- amorphous InGaZnO4 (a-InGaZnO4), In atom (bonded to 6 O; 3.82 Å from the defect) at an O vacancy (charge 0; the missing O was bonded to 1 In and 2 Ga; nearest metals Ga at 1.6 Å, Ga at 1.8 Å, In at 2.3 Å, Zn at 2.9 Å and Zn at 3.0 Å): LAK on r2SCAN geometries (remark: such values missed their lab check, which had only other elements; a learned potential made the glass) ¹¹⁵In nuclear quadrupole coupling constant (C_Q) 165 MHz
- CoSi2(111) (bare, Si-Co-Si termination), I atom (bonded to H, and to Co of the surface) of intact adsorbed HI, at a coverage of 0.91/nm²: r2SCAN on r2SCAN+rVV10 geometries (remark: at best metastable, as a reacted form is lower) ground-state partial charge on I from Bader analysis 0.19 e, final-state partial charge on I from Bader analysis, including the charge of the core hole 0.32 e, adsorbate Bader electron gain in the core-hole state (overstates charge transfer) 0.80
- amorphous indium gallium zinc oxide with an atomic ratio of In:Ga:Zn = 5:1:3, O atom (bonded to 1 In, 1 Ga and 1 Zn; 2.71 Å from the defect) at interstitial H (charge -1; as H on metal; nearest metals Zn at 1.7 Å, In at 1.8 Å, Zn at 2.6 Å, Zn at 3.1 Å and Ga at 3.2 Å): HSE06 on r2SCAN geometries (remark: such values missed their lab check; a learned potential made the glass; usually not the lowest form at this charge) nuclear quadrupole coupling constant C_Q of ¹⁷O 3.82 MHz
- splitting of CHOH* into CH* and OH* on the tetragonal MoSi2(112) surface with silicon as the outermost layer: RPBE//rev-vdW-DF2 (remark: the surface itself rearranges) reaction barrier measured from the adsorbed reactant 0.72 eV
- clean Ru(0001), TiCl4 adsorbed on a full inhibitor layer of bis(dimethylamino)dimethylsilane (bound by SiMe2(NMe2)2 → SiC6H17N2* + ½ H2; 1.9 per nm²), 1.57 nm² supercell, gas pressure 10 Pa: transition-state theory on r2SCAN+rVV10 (remark: not checked against measurements; it binds more strongly between the inhibitors; the adsorbed precursor is ionized, so this holds only at about one per cell; with estimated vibrations) lg θ_eq for molecular adsorption at 250 °C, with no reactions considered -3.4
- titanium mononitride in #225, nickel substituting for nitrogen (Ni_{N}): PBEsol on r2SCAN geometries (remark: not checked against measurements) E_sol(Ni) vs. bulk Ni and N2 5.38 eV
- single hydrogen atom at an oxygen vacancy site in amorphous In-Ga-Zn oxide, cation ratio In:Ga:Zn = 3:1:2, at E_F = E_CBM, against ½O2 and ½H2: DFT-r2SCAN (remark: a learned potential made the glass; not checked against measurements; some of its traps are shallow in r2SCAN, and may ionise in a larger cell) standard deviation of the site-dependent formation energy for the charge state q = -1 0.53 eV
- amorphous silicon nitride with 20 at.% incorporated H (SiN:H, simulated as Si44N62H26), reaction Si-H + H2 → Si-H + H2 of one molecule with one Si-H bond, cleavage of one typical 1.48 Å bond between the attacked Si (bonded to 1 H, 3 N) and H (bonded to 1 Si): rev-vdW-DF2 on r2SCAN+rVV10 geometries (remark: the same calculation in r2SCAN+rVV10 missed its lab check on reaction energies; the glass is a bond-switching model; an exchange, so it measures only a rearrangement of the glass) E_products − E_reactants (free molecule and empty glass as reactants, byproduct removed to the gas phase) 0.00 eV
- bare β-Si3N4(0001), reaction HfCl4 → HfCl3* + Cl* (dissociative adsorption), 1.50 nm² cell: HSE06-D3(BJ)//r2SCAN+rVV10 (remark: r2SCAN+rVV10 missed its lab check on barriers; a higher saddle may lie on the way; other bonds change too; the saddle covers only a later part of the step) reaction barrier referenced to the starting point of the path 1.66 eV, apparent barrier referenced to separated reactants -4.04 eV, reverse reaction barrier 2.21 eV
- aluminum in #225, Zr_Al at the (111) intrinsic stacking fault, with respect to the same site in the bulk: PBEsol on rescaled r2SCAN geometries (VASP) (remark: not checked against measurements; the reference site may not be converged) relative energy of the site with local hexagonal stacking at a distance of 1.2 Å from the middle of the fault -0.169 eV, site energy at 3.5 Å from the fault center (cubic stacking) -0.072 eV
- the aqueous oxidation of the Si-Si bond of Si(SiH3)(OH)2-SiH3 (a cluster model of silicon) by peracetic acid, 3 further explicit waters, etchant at 1 mol/L, an alternative to the lowest path found, multistep oxidation: DLPNO-CCSD(T)/CBS//B3LYP-D4 plus ωB97M-V/SMD solvation (remark: this method missed its lab check; rough, as a constrained structure stands in for a saddle) ΔG‡ at 25 °C (maximum rise in G from the reactants or any prior minimum) 92.9 kJ/mol
- gas-phase dissociative electron attachment e⁻ + MgCp2 → MgCp + Cp⁻: B2GP-PLYP-D3(BJ)//ωB97X-D3(BJ) (remark: not checked against measurements) minimum energy thermochemically required for the reaction at 0 K 1.64 eV